Simulation summary

- ZnO, Na-Ag pair (Na_Zn–Ag_Zn), charge -1, Cs symmetry: RPBE at r2SCAN's lattice mean distance from Na to 4 O neighbours (for the defect's Na) 2.174 Å